Calculations on *H₂O → *OH + *H on CH₂CHCH₂*-precovered Rh(111), 3.0 CH₂CHCH₂* nm⁻² (1.01 nm² cell) with harmonic transition-state theory on r2SCAN+rVV10//rev-vdW-DF2 (remark: the same calculation in rev-vdW-DF2 missed its lab check on clean surfaces' barriers; the slab's lower magnetic state isn't used) yield a log10 k_fwd (s⁻¹) at 200 °C of 5.9, a log10 k_fwd (s⁻¹) at 300 °C of 6.8, a log10 k_fwd (s⁻¹) at 400 °C of 7.5, a log10 of the site-normalized backward rate constant in s⁻¹ at unit coverages, 300 °C of 5.2 and a log10 γ (reaction probability per gas-phase collision with the surface, no blocking by the layer, 300 °C) of -4.1.
With harmonic transition-state theory on r2SCAN+rVV10//rev-vdW-DF2, we obtain for the surface step CpIr(cod)* + O* → CpIr(cyclo[CCH₂CH₂CHCHCH₂CH₂CH])* + OH* on the Ir(211) surface (cod: 1,5-cyclooctadiene) (remark: the same calculation in rev-vdW-DF2 missed its lab check on barriers; an adsorbate's ring lies on the surface, and has nearly left its metal; the barrier may be far too high, as the path may not begin at the reactant's lowest pose) a log10 of the forward rate constant in s⁻¹ at 200 °C, per site at unit coverages of -13.4, a log10 of the forward rate constant in s⁻¹ at 300 °C, per site at unit coverages of -8.8 and a log10 of the forward rate constant in s⁻¹ at 400 °C, per site at unit coverages of -5.6.
With harmonic transition-state theory on optB88-vdW//rev-vdW-DF2, we obtain for the elementary step MoO₂Cl₂* → MoOCl₂* + O* on Al-covered Mo(110) with 14.3 preadsorbed Al atoms per nm² (1.12 nm² cell) (remark: the same calculation in rev-vdW-DF2 missed its lab check on clean surfaces' barriers; it may split as it lands; may be too fast, as any rise to the separated fragments isn't counted) a log10 k_fwd (s⁻¹) at 200 °C of 7.9, a log10 k_fwd (s⁻¹) at 300 °C of 8.8 and a log10 k_fwd (s⁻¹) at 400 °C of 9.5.
Calculations on the reaction Ru(acac)3* → Ru(CH3C(O)CHC(CH2)O)(acac)2* + H* on Ru(10-15) precovered with 5.9 NH per nm² (1.69 nm² cell, acac: acetylacetonate) with harmonic transition-state theory on r2SCAN+rVV10//rev-vdW-DF2 (remark: the same calculation in rev-vdW-DF2 missed its lab check on clean surfaces' barriers; the layer rearranges into a higher form than its reference, and a lower one may exist; the search may have missed a lower arrangement of the layer; may be too fast, as any rise to the separated fragments isn't counted) yield a log10 k_fwd (s⁻¹) at 200 °C of 9.3, a log10 k_fwd (s⁻¹) at 300 °C of 9.8, a log10 k_fwd (s⁻¹) at 400 °C of 10.2 and a log10 γ (reaction probability per gas-phase collision with the surface, no blocking by the layer, 300 °C) of 0.0.
Calculations on the decomposition of chemisorbed or physisorbed AlH₂F to surface-bound AlHF and H on Al/Ru-terminated RuAl(110) with harmonic transition-state theory on RPBE//rev-vdW-DF2 yield a log10 k_fwd (s⁻¹) at 200 °C of 12.1, a log10 k_fwd (s⁻¹) at 300 °C of 12.3, a log10 k_fwd (s⁻¹) at 400 °C of 12.4 and a log10 of the reactive sticking coefficient at 300 °C of 0.0.